[r2SCAN+rVV10] slab model of the monoclinic ZrO₂ (1̄11) surface (P21/c, free-standing, 6 cation layers), bare, doped with 2 N for O and 1 O vacancy per 44 Å² cell, dopants in the second cation layer (remark: this method missed its lab check): segregation energy relative to the middle of the film (negative if favorable) = -0.150 eV per N
[DFT (r2SCAN)] amorphous In-Ga-Zn oxide (In:Ga:Zn = 2:1:3), O atom (bonded to 1 In, 1 Ga and 2 Zn; 3.53 Å from the defect) at an O vacancy (charge 0; the missing O was bonded to 1 In, 1 Ga and 2 Zn; nearest metals Zn at 1.7 Å, In at 1.7 Å, Ga at 2.0 Å, Zn at 2.4 Å and Zn at 3.5 Å) (remark: such values missed their lab check; a learned potential made the glass; it may ionize in a larger cell; includes a lasting rearrangement of the glass): ¹⁷O quadrupolar coupling constant C_Q = 3.43 MHz, quadrupole asymmetry parameter η = 0.28